Computed values

According to DFT (PBEsol), CdZn5S6 in P3m1 (-1.5% biaxial strain in the (0001) plane) has a cell parameter a of 3.770 Å, a cell parameter along the c axis of 19.17 Å, a ρ of 4.447 g/cm^3, a mean distance to the closest neighbouring atom of 2.325 Å, a minimum distance from Zn to its nearest neighbors of 2.304 Å and a maximum first-shell bond length around zinc of 2.318 Å.
At the DFT (PBEsol) level, HfGeW2O10 in Pmm2 (-3% biaxial strain in the (001) plane) shows a cell parameter a of 3.622 Å, a b-axis length of 7.152 Å, a cell parameter along the c axis of 6.481 Å, a ρ of 7.702 g/cm^3, a mean distance to the closest neighbouring atom of 1.829 Å and a minimum distance from Ge to its nearest neighbors of 1.767 Å.
According to DFT (r2SCAN), Pd6GeBi in R-3m (+1.5% biaxial strain in the (0001) plane) has a cell parameter a of 4.576 Å, a cell parameter along the c axis of 21.78 Å, a ρ of 11.61 g/cm^3, a mean distance to the closest neighbouring atom of 2.617 Å, a minimum distance from Bi to its nearest neighbors of 2.887 Å and a maximum first-shell bond length around bismuth of 3.139 Å.
According to DFT (r2SCAN), SnGePb4 in P3m1 has a cell parameter a of 4.713 Å, a cell parameter along the c axis of 11.71 Å, a ρ of 7.523 g/cm^3, a mean distance to the closest neighbouring atom of 2.848 Å, a minimum distance from Sn to its nearest neighbors of 2.906 Å and a maximum first-shell bond length around tin of 2.948 Å.
At the DFT (PBEsol) level, Sr2MnS4 in I4/mmm (+2.4% biaxial strain in the (001) plane) shows a cell parameter a of 4.646 Å, a cell parameter along the c axis of 14.52 Å, a ρ of 3.798 g/cm^3, a mean distance to the closest neighbouring atom of 2.492 Å, a minimum distance from Sr to its nearest neighbors of 2.891 Å and a maximum first-shell bond length around strontium of 3.301 Å.
According to PBE+U, Ca4Cr6MoO16 in Fmm2 has a cell parameter a of 13.20 Å, a b-axis length of 13.39 Å and a cell parameter along the c axis of 10.36 Å.
According to DFT (PBE), cubic Laves phase Be2Cu has a cell parameter a of 5.993 Å, a ρ of 5.035 g/cm^3 and a mean distance to the closest neighbouring atom of 2.241 Å. Measurements on it find a = 5.899 Å (MgCu2 type, Be-rich).
According to DFT (r2SCAN), W2NbCrN4 in P3m1 (+1% biaxial strain in the (0001) plane) has a cell parameter a of 2.869 Å, a cell parameter along the c axis of 22.34 Å, a ρ of 11.86 g/cm^3, a mean distance to the closest neighbouring atom of 2.139 Å, a minimum distance from W to its nearest neighbors of 2.125 Å and a maximum first-shell bond length around tungsten of 2.270 Å.
According to DFT (PBE), Mn3Fe3Sn2N2 in P-4m2 has a cell parameter a of 3.909 Å, a cell parameter along the c axis of 7.844 Å, a ρ of 8.280 g/cm^3, a mean distance to the closest neighbouring atom of 2.116 Å, a minimum distance from Fe to its nearest neighbors of 1.955 Å and a maximum first-shell bond length around iron of 1.956 Å.
According to DFT (PBE), DyFeGe in Pnma has a cell parameter a of 6.992 Å, a b-axis length of 4.253 Å and a cell parameter along the c axis of 7.285 Å.
At the DFT (PBEsol) level, In2AlGaO6 in Cm (+0.8% biaxial strain in the (001) plane) shows a cell parameter a of 12.18 Å, a b-axis length of 3.194 Å, a cell parameter along the c axis of 5.967 Å, a ρ of 6.097 g/cm^3, a mean distance to the closest neighbouring atom of 1.928 Å and a minimum distance from Ga to its nearest neighbors of 1.837 Å.
According to DFT (PBE), NbMo7N8 in P3m1 has a cell parameter a of 5.763 Å, a cell parameter along the c axis of 5.686 Å, a ρ of 8.902 g/cm^3, a mean distance to the closest neighbouring atom of 2.164 Å, a minimum distance from Mo to its nearest neighbors of 2.155 Å and a maximum first-shell bond length around molybdenum of 2.220 Å.
At the DFT (PBE) level, CdMn3Te4 in P-3m1 shows a cell parameter a of 4.167 Å, a cell parameter along the c axis of 13.26 Å, a ρ of 6.558 g/cm^3, a mean distance to the closest neighbouring atom of 2.902 Å, a minimum distance from Te to its nearest neighbors of 2.877 Å and a maximum first-shell bond length around tellurium of 3.043 Å.
At the DFT (PBEsol) level, TiMoN in C2/c shows a cell parameter a of 5.941 Å, a b-axis length of 8.013 Å, a cell parameter along the c axis of 4.144 Å, a ρ of 7.415 g/cm^3 and a mean distance to the closest neighbouring atom of 2.025 Å.
According to rev-vdW-DF2, ordered WSe0.25Te1.75 in P3m1 (-1% uniaxial strain along [1-100]) has a cell parameter a of 3.481 Å, a cell parameter along the c axis of 28.04 Å, a ρ of 9.582 g/cm^3, a mean distance to the closest neighbouring atom of 2.700 Å, a minimum distance from Te to its nearest neighbors of 2.724 Å and a maximum first-shell bond length around tellurium of 2.739 Å.
According to DFT (PBE), RhPt2 in P-3m1 has a cell parameter a of 2.777 Å, a cell parameter along the c axis of 6.787 Å, a ρ of 18.06 g/cm^3, a mean distance to the closest neighbouring atom of 2.744 Å, a minimum distance from Rh to its nearest neighbors of 2.744 Å and a maximum first-shell bond length around rhodium of 2.777 Å.
At the DFT (PBEsol) level, Fe2CoCu in Pmmm shows a cell parameter a of 2.484 Å, a b-axis length of 3.559 Å, a cell parameter along the c axis of 4.958 Å, a ρ of 8.872 g/cm^3 and a mean distance to the closest neighbouring atom of 2.438 Å.
At the DFT (r2SCAN) level, Cu4ICl3 in P-43m (-1% biaxial strain in the (111) plane) shows a cell parameter a of 5.513 Å, a ρ of 4.832 g/cm^3, a mean distance to the closest neighbouring atom of 2.355 Å, a minimum distance from I to its nearest neighbors of 2.559 Å, a maximum first-shell bond length around iodine of 2.564 Å and a strain perpendicular to the (111) plane of 1.081 %.
According to DFT (PBE), Nb2WMo in Cmm2 (+1.6% uniaxial strain along [100]) has a cell parameter a of 3.278 Å, a b-axis length of 4.558 Å, a cell parameter along the c axis of 9.114 Å, a ρ of 11.35 g/cm^3, a mean distance to the closest neighbouring atom of 2.758 Å and a minimum distance from Mo to its nearest neighbors of 2.715 Å.
At the DFT (PBEsol) level, H2InFeO4 in Pm shows a cell parameter a of 3.229 Å, a b-axis length of 3.875 Å, a cell parameter along the c axis of 6.461 Å, a ρ of 5.021 g/cm^3, a mean distance to the closest neighbouring atom of 1.597 Å and a cell angle beta (conventional cell) of 104.5 °.
At the PBE+D3(BJ) level, Sb2Se2Te in R-3m (-0.5% uniaxial strain along [1-100]) shows a cell parameter a of 4.095 Å, a cell parameter along the c axis of 28.63 Å, a ρ of 6.317 g/cm^3, a mean distance to the closest neighbouring atom of 2.876 Å, a minimum distance from Te to its nearest neighbors of 3.131 Å and a maximum first-shell bond length around tellurium of 3.131 Å. In the lab, unstrained Sb2Se2Te (hexagonal, R-3m) shows a = 4.12, c = 29.5 Å (single crystal, approximate, end of single-phase solid solution range).
According to DFT (PBE), HfSn3O8 in Cmmm (-1% biaxial strain in the (001) plane) has a cell parameter a of 6.768 Å, a b-axis length of 6.788 Å, a cell parameter along the c axis of 6.529 Å, a ρ of 7.337 g/cm^3, a mean distance to the closest neighbouring atom of 2.073 Å and a minimum distance from Sn to its nearest neighbors of 2.072 Å.
At the DFT (PBEsol) level, NaTiNBr in R3m (-1.5% biaxial strain in the (0001) plane) shows a cell parameter a of 3.260 Å, a cell parameter along the c axis of 20.14 Å, a ρ of 4.427 g/cm^3, a mean distance to the closest neighbouring atom of 2.337 Å, a minimum distance from N to its nearest neighbors of 2.015 Å and a maximum first-shell bond length around nitrogen of 2.015 Å.
According to DFT (PBE), BaSrPd4As4 in C2/m has a cell parameter a of 11.33 Å, a b-axis length of 4.492 Å, a cell parameter along the c axis of 9.013 Å, a ρ of 7.493 g/cm^3, a mean distance to the closest neighbouring atom of 2.719 Å and a cell angle beta (conventional cell) of 113.4 °.